## glassy ZnSnO$_{3}$, reaction Zn-O + HCl → Zn-Cl + H-O of one molecule with one Zn-O bond, at one 2 Å bond picked for a low transition state and for a low product, with the attacked Zn bonded to 4 O, and the leaving O to 1 Zn and 2 Sn at angles of 102° and 117° to the bond, in the product
r2SCAN+rVV10 results
remark: a learned potential made the glass; other bonds change too; the molecule falls apart with no barrier
Zn···O separation of the attacked centre and the leaving atom: 3.12 Å
interatomic distance from the attacked Zn center to the Cl of the reacting molecule: 2.35 Å
Cl(molecule)–H(transferred) distance: 2.06 Å
O···H distance (leaving atom to transferred atom): 0.98 Å